Simulation summary

HfAuCuZn (#216), (110) face, 6.7 Å thick by PBEsol → calculated bandgap energy 0.0 eV
MoNi5 (#65), (100) face, 7.1 Å thick by r2SCAN → calculated bandgap energy 0.0 eV
ordered Hf2Ge0.5Si0.5 (#124) by PBEsol → calculated bandgap energy 0.0 eV
Au3Sn2Bi2 (#12) by HSE06 → calculated bandgap energy 0.0 eV
ZrTaIr2 (#123), (110) face, 6.3 Å thick by HLE17 → calculated bandgap energy 0.0 eV
SrCaSn6 (R-3m) by r2SCAN → calculated bandgap energy 0.0 eV
BaCo2F6 (P-31m), (11-20) surface, 10.6 Å film by HSE06 → calculated bandgap energy 4.9 eV
Ta5W (#65), (010) face, 13.8 Å thick by HSE06 → calculated bandgap energy 0.0 eV
Sn4PtS3Se7 (Cm), sheet, 2 layers by rev-vdW-DF2 → calculated bandgap energy 0.8 eV
Nb2AuC (#160), (11-20) face, 4.7 Å thick by BLYP → calculated bandgap energy 0.0 eV
RhPd8 (#139), (110) face, 17.4 Å thick by HSE06 → calculated bandgap energy 0.0 eV
Cs2CdSbH (#11) by r2SCAN → calculated bandgap energy 1.7 eV